First-principles data

[r²SCAN+rVV10] Si–Bi–Hf–O glass (20.9 at.% Si, 8.7 at.% Bi, 5.2 at.% Hf and 65.2 at.% O) (remark: a learned potential made the glass; this method failed its lab check; its conductivities tend to be low): Allen-Feldman thermal conductivity (600 K) = 0.632 W/(m K)
[r²SCAN+rVV10] SiN:H glass (30.8 at.% Si, 43.4 at.% N and 25.8 at.% H, ρ = 2.3 g/cm³) (remark: a learned potential made the glass; this method failed its lab check; its conductivities tend to be low): Allen-Feldman thermal conductivity (100 K) = 0.374 W/(m K), Allen-Feldman thermal conductivity (150 K) = 0.579 W/(m K), Allen-Feldman thermal conductivity (200 K) = 0.736 W/(m K), Allen-Feldman thermal conductivity (250 K) = 0.854 W/(m K), Allen-Feldman thermal conductivity (400 K) = 1.07 W/(m K), Allen-Feldman thermal conductivity (500 K) = 1.14 W/(m K)
[r²SCAN+rVV10] amorphous Ge40Te60 (remark: a learned potential made the glass; this method failed its lab check; its conductivities tend to be low): Allen-Feldman thermal conductivity (100 K) = 0.146 W/(m K), Allen-Feldman thermal conductivity (150 K) = 0.152 W/(m K), Allen-Feldman thermal conductivity (200 K) = 0.155 W/(m K), Allen-Feldman thermal conductivity (250 K) = 0.156 W/(m K), Allen-Feldman thermal conductivity (400 K) = 0.157 W/(m K), Allen-Feldman thermal conductivity (500 K) = 0.157 W/(m K)
[r²SCAN+rVV10] amorphous C72Si21H7 at 1.979 g/cm³ (remark: a learned potential made the glass; this method failed its lab check; its conductivities tend to be low): Allen-Feldman thermal conductivity (600 K) = 1.27 W/(m K)
[r²SCAN+rVV10] SiC:H glass (24 at.% Si, 70 at.% C and 6 at.% H, ρ = 2.014 g/cm³) (remark: a learned potential made the glass; this method failed its lab check; its conductivities tend to be low): Allen-Feldman thermal conductivity (100 K) = 0.378 W/(m K), Allen-Feldman thermal conductivity (150 K) = 0.584 W/(m K), Allen-Feldman thermal conductivity (200 K) = 0.738 W/(m K), Allen-Feldman thermal conductivity (250 K) = 0.851 W/(m K), Allen-Feldman thermal conductivity (400 K) = 1.04 W/(m K), Allen-Feldman thermal conductivity (500 K) = 1.11 W/(m K)
[r²SCAN+rVV10] GeTeS glass (atomic ratio Ge:Te:S = 13:52:35) (remark: a learned potential made the glass; this method failed its lab check; its conductivities tend to be low): Allen-Feldman thermal conductivity (100 K) = 0.121 W/(m K), Allen-Feldman thermal conductivity (150 K) = 0.128 W/(m K), Allen-Feldman thermal conductivity (200 K) = 0.130 W/(m K), Allen-Feldman thermal conductivity (250 K) = 0.132 W/(m K), Allen-Feldman thermal conductivity (400 K) = 0.133 W/(m K), Allen-Feldman thermal conductivity (500 K) = 0.134 W/(m K)
[r²SCAN+rVV10] amorphous Ga75Ge25 oxide (remark: a learned potential made the glass; this method failed its lab check; its conductivities tend to be low): Allen-Feldman thermal conductivity (600 K) = 0.939 W/(m K)
[r²SCAN+rVV10] amorphous Nb72Ge14Zr14 oxide (remark: a learned potential made the glass; this method failed its lab check; its conductivities tend to be low): Allen-Feldman thermal conductivity (600 K) = 0.894 W/(m K)
[r²SCAN+rVV10] Al–Si–Hf–O–N glass (16 at.% Al, 13.7 at.% Si, 8.4 at.% Hf, 48.8 at.% O and 13 at.% N) (remark: a learned potential made the glass; this method failed its lab check; its conductivities tend to be low): Allen-Feldman thermal conductivity (100 K) = 0.379 W/(m K), Allen-Feldman thermal conductivity (150 K) = 0.569 W/(m K), Allen-Feldman thermal conductivity (200 K) = 0.714 W/(m K), Allen-Feldman thermal conductivity (250 K) = 0.822 W/(m K), Allen-Feldman thermal conductivity (400 K) = 1.01 W/(m K), Allen-Feldman thermal conductivity (500 K) = 1.08 W/(m K)
[r²SCAN+rVV10] SiN₀.₄₂₉ glass (ρ = 2.320 g/cm³) (remark: a learned potential made the glass; this method failed its lab check; its conductivities tend to be low): Allen-Feldman thermal conductivity (100 K) = 0.403 W/(m K), Allen-Feldman thermal conductivity (150 K) = 0.568 W/(m K), Allen-Feldman thermal conductivity (200 K) = 0.671 W/(m K), Allen-Feldman thermal conductivity (250 K) = 0.736 W/(m K), Allen-Feldman thermal conductivity (400 K) = 0.830 W/(m K), Allen-Feldman thermal conductivity (500 K) = 0.858 W/(m K)
[r²SCAN+rVV10] amorphous Ti38Ba31Nb31 oxide (remark: a learned potential made the glass; this method failed its lab check; its conductivities tend to be low): Allen-Feldman thermal conductivity (600 K) = 0.704 W/(m K)
[r²SCAN+rVV10] In–Ga–Si–O glass (34.8 at.% In, 2.4 at.% Ga, 2.4 at.% Si and 60.5 at.% O) (remark: a learned potential made the glass; this method failed its lab check; its conductivities tend to be low): Allen-Feldman thermal conductivity (600 K) = 0.853 W/(m K)
[r²SCAN+rVV10] Hf–Al–O–N glass (19.3 at.% Hf, 18.6 at.% Al, 53.4 at.% O and 8.7 at.% N) (remark: a learned potential made the glass; this method failed its lab check; its conductivities tend to be low): Allen-Feldman thermal conductivity (600 K) = 1.10 W/(m K)
[r²SCAN+rVV10] Ti–Zr–O glass (27.7 at.% Ti, 5.7 at.% Zr and 66.7 at.% O) (remark: a learned potential made the glass; this method failed its lab check; its conductivities tend to be low): Allen-Feldman thermal conductivity (600 K) = 1.45 W/(m K)
[r²SCAN+rVV10] amorphous Ge29As22Te49 (remark: a learned potential made the glass; this method failed its lab check; its conductivities tend to be low): Allen-Feldman thermal conductivity (100 K) = 0.132 W/(m K), Allen-Feldman thermal conductivity (150 K) = 0.138 W/(m K), Allen-Feldman thermal conductivity (200 K) = 0.140 W/(m K), Allen-Feldman thermal conductivity (250 K) = 0.141 W/(m K), Allen-Feldman thermal conductivity (400 K) = 0.142 W/(m K), Allen-Feldman thermal conductivity (500 K) = 0.143 W/(m K)
[r²SCAN+rVV10] an amorphous solid of 81.5% SiO2, 18.5% Na2O by moles (remark: a learned potential made the glass; this method failed its lab check; its conductivities tend to be low): Allen-Feldman thermal conductivity (100 K) = 0.427 W/(m K), Allen-Feldman thermal conductivity (150 K) = 0.581 W/(m K), Allen-Feldman thermal conductivity (200 K) = 0.686 W/(m K), Allen-Feldman thermal conductivity (250 K) = 0.760 W/(m K), Allen-Feldman thermal conductivity (400 K) = 0.892 W/(m K), Allen-Feldman thermal conductivity (500 K) = 0.941 W/(m K)
[r²SCAN+rVV10] amorphous Al52Si30Y18 oxynitride with 13% N (remark: a learned potential made the glass; this method failed its lab check; its conductivities tend to be low): Allen-Feldman thermal conductivity (600 K) = 1.25 W/(m K)
[r²SCAN+rVV10] Hf–Pb–Si–O glass (28.8 at.% Hf, 4.2 at.% Pb, 1.7 at.% Si and 65.3 at.% O) (remark: a learned potential made the glass; this method failed its lab check; its conductivities tend to be low): Allen-Feldman thermal conductivity (100 K) = 0.359 W/(m K), Allen-Feldman thermal conductivity (150 K) = 0.491 W/(m K), Allen-Feldman thermal conductivity (200 K) = 0.592 W/(m K), Allen-Feldman thermal conductivity (250 K) = 0.667 W/(m K), Allen-Feldman thermal conductivity (400 K) = 0.788 W/(m K), Allen-Feldman thermal conductivity (500 K) = 0.826 W/(m K)
[r²SCAN+rVV10] Si–Al–O glass (22.7 at.% Si, 12.8 at.% Al and 64.5 at.% O) (remark: a learned potential made the glass; this method failed its lab check; its conductivities tend to be low): Allen-Feldman thermal conductivity (100 K) = 0.438 W/(m K), Allen-Feldman thermal conductivity (150 K) = 0.622 W/(m K), Allen-Feldman thermal conductivity (200 K) = 0.753 W/(m K), Allen-Feldman thermal conductivity (250 K) = 0.848 W/(m K), Allen-Feldman thermal conductivity (400 K) = 1.02 W/(m K), Allen-Feldman thermal conductivity (500 K) = 1.08 W/(m K)
[r²SCAN+rVV10] Ta–Nb–La–O glass (18.5 at.% Ta, 7.1 at.% Nb, 4.2 at.% La and 70.2 at.% O) (remark: a learned potential made the glass; this method failed its lab check; its conductivities tend to be low): Allen-Feldman thermal conductivity (100 K) = 0.358 W/(m K), Allen-Feldman thermal conductivity (150 K) = 0.481 W/(m K), Allen-Feldman thermal conductivity (200 K) = 0.570 W/(m K), Allen-Feldman thermal conductivity (250 K) = 0.635 W/(m K), Allen-Feldman thermal conductivity (400 K) = 0.745 W/(m K), Allen-Feldman thermal conductivity (500 K) = 0.782 W/(m K)
[r²SCAN+rVV10] amorphous In72Mg28 oxide (remark: a learned potential made the glass; this method failed its lab check; its conductivities tend to be low): Allen-Feldman thermal conductivity (600 K) = 0.920 W/(m K)
[r²SCAN+rVV10] Ti–Hf–La–O glass (17.2 at.% Ti, 10.3 at.% Hf, 6.9 at.% La and 65.5 at.% O) (remark: a learned potential made the glass; this method failed its lab check; its conductivities tend to be low): Allen-Feldman thermal conductivity (600 K) = 1.03 W/(m K)
[r²SCAN+rVV10] Zr–Sr–O glass (23.1 at.% Zr, 15.4 at.% Sr and 61.5 at.% O) (remark: a learned potential made the glass; this method failed its lab check; its conductivities tend to be low): Allen-Feldman thermal conductivity (600 K) = 0.896 W/(m K)
[r²SCAN+rVV10] amorphous Si65Y24Al11 oxide (remark: a learned potential made the glass; this method failed its lab check; its conductivities tend to be low): Allen-Feldman thermal conductivity (600 K) = 0.960 W/(m K)
[r²SCAN+rVV10] SiCO glass (atomic ratio Si:C:O = 87:6:7, ρ = 2.470 g/cm³) (remark: a learned potential made the glass; this method failed its lab check; its conductivities tend to be low): Allen-Feldman thermal conductivity (100 K) = 0.428 W/(m K), Allen-Feldman thermal conductivity (150 K) = 0.570 W/(m K), Allen-Feldman thermal conductivity (200 K) = 0.653 W/(m K), Allen-Feldman thermal conductivity (250 K) = 0.702 W/(m K), Allen-Feldman thermal conductivity (400 K) = 0.768 W/(m K), Allen-Feldman thermal conductivity (500 K) = 0.786 W/(m K)
[r²SCAN+rVV10] La–Zr–Ta–O glass (13.9 at.% La, 10.2 at.% Zr, 9.9 at.% Ta and 66 at.% O) (remark: a learned potential made the glass; this method failed its lab check; its conductivities tend to be low): Allen-Feldman thermal conductivity (600 K) = 0.878 W/(m K)
[r²SCAN+rVV10] Ta–Hf–Ti–O glass (24.3 at.% Ta, 3.2 at.% Hf, 1.8 at.% Ti and 70.7 at.% O) (remark: a learned potential made the glass; this method failed its lab check; its conductivities tend to be low): Allen-Feldman thermal conductivity (600 K) = 0.799 W/(m K)
[r²SCAN+rVV10] amorphous Sb8Te82Se10 (remark: a learned potential made the glass; this method failed its lab check; its conductivities tend to be low): Allen-Feldman thermal conductivity (100 K) = 0.142 W/(m K), Allen-Feldman thermal conductivity (150 K) = 0.147 W/(m K), Allen-Feldman thermal conductivity (200 K) = 0.149 W/(m K), Allen-Feldman thermal conductivity (250 K) = 0.150 W/(m K), Allen-Feldman thermal conductivity (400 K) = 0.150 W/(m K), Allen-Feldman thermal conductivity (500 K) = 0.151 W/(m K)
[r²SCAN+rVV10] Si–Sr–O–N glass (37.4 at.% Si, 3.7 at.% Sr, 19.4 at.% O and 39.4 at.% N) (remark: a learned potential made the glass; this method failed its lab check; its conductivities tend to be low): Allen-Feldman thermal conductivity (600 K) = 1.36 W/(m K)
[r²SCAN+rVV10] GaAsSbSe glass (atomic ratio Ga:As:Sb:Se = 5:30:15:50) (remark: a learned potential made the glass; this method failed its lab check; its conductivities tend to be low): Allen-Feldman thermal conductivity (600 K) = 0.153 W/(m K)
[r²SCAN+rVV10] amorphous Zr44Hf37Ta19 oxide (remark: a learned potential made the glass; this method failed its lab check; its conductivities tend to be low): Allen-Feldman thermal conductivity (600 K) = 1.06 W/(m K)
[r²SCAN+rVV10] SiCN:H glass (27 at.% Si, 33 at.% C, 13 at.% N and 27 at.% H, ρ = 2.168 g/cm³) (remark: a learned potential made the glass; this method failed its lab check; its conductivities tend to be low): Allen-Feldman thermal conductivity (600 K) = 0.978 W/(m K)